First-principles data

Crystal, System, Method, Remark, "Projected vdW area of the molecules per unit surface area, overlaps counted once", Maximum pinhole diameter [Å], "Mean molecular height above the surface, measured to the topmost atom [Å]"
amorphous Al2O3 with 7.2 OH per nm², "inhibitor layer of trimethoxy(phenyl)silane (bound by SiPh(OMe)3 + H* → SiC8H11O2* + CH4O), 1.11 nm² cell, 0.9 molecules per nm²", r2SCAN+rVV10, one patch of a glass that a learned potential made; sensitive to the site; the slab has a lower form, 0.51, 5.1, 3.7